titanium iron boride (TiFeB₂) (space group Pmn2₁, No. 31), (110)-oriented surface, 8.0-Å-thick slab
functional: DFT-PBE
remark: not the ground state
surface formation energy: 2.91 J m-2

Ga4Al4P3N5 (space group I-42m)
functional: DFT (LDA)
enthalpy of mixing ΔH_mix from the P-4m2 end members GaAlP₂ and GaAlN₂: 200.6 meV atom⁻¹

ZrHfCN(11-20) surface (space group R3m, No. 160), 8.2-Å-thick slab
functional: DFT-PBE
work function Φ: 3.15 eV

indium aluminum oxide (In₃AlO₆) (space group R3, No. 146)
functional: DFT-PBEsol
bulk modulus B: 178 GPa

AuCuO (space group Cmme), Zn substituting for Au, 1 in 8
functional: PET-MAD-S 1.6+D3(BJ) (machine-learned potential)
substitution energy E_sub: -1.26 eV

Ti, (10-10) film, about 10 Å thick, with Al for the outermost Ti
functional: DFT-PBE
DOS near EF (about ±0.2 eV): 1.258 states/eV per atom

ScGa3Al2N6 (space group P3m1)
functional: PET-OMat-S (machine-learned potential)
bulk modulus B: 167 GPa

InAl4 (space group I4/mmm), neutral In interstitial, 25-atom cell, In-rich
functional: DFT-PBE
formation energy E_f: 1.94 eV

lanthanum manganese silicide (LaMn₂Si₂) (space group I4/mmm, No. 139), neutral silicon antisite on the manganese site (Si_{Mn}), 25-atom host supercell, chemical potentials taken from the elemental phases
functional: DFT-PBE
formation energy E_f: 0.56 eV

c-BN, oxygen substituting for nitrogen (O_{N}), 1/27 substitution
functional: r²SCAN+D4
remark: doubtful
total spin moment per cell: 0.156 μ_B
largest atomic spin magnetic moment: 0.007 μ_B

KIF₄ (space group Fmmm, No. 69), tellurium substituting for iodine (Te_{I}), 1/4 substitution
functional: DFT-r2SCAN
remark: doubtful
unit-cell parameter c: 11.48 Å
⟨d⟩ from the doped site to its 4 NNs: 2.055 Å

alpha-SnS (space group Pnma), sheet, 1 layer
functional: rev-vdW-DF2
cleavage energy Ecl: 0.51 J m-2